Computed values

1. amorphous InGaZnO4 of low density (4.75 g/cm³), O atom (bonded to 1 In and 3 Zn; 3.34 Å from the defect) at interstitial H (charge -1; as a hydroxyl; nearest metals In at 2.6 Å, Zn at 2.7 Å, In at 2.7 Å, Ga at 3.0 Å and Ga at 3.1 Å): r2SCAN (remark: such values missed their lab check; a learned potential made the glass; metals trap two of the electrons, and in HSE06 such forms are almost never as stable as charge +1) oxygen-17 quadrupolar coupling C_Q 3.53 MHz, η$_{Q}$ 0.32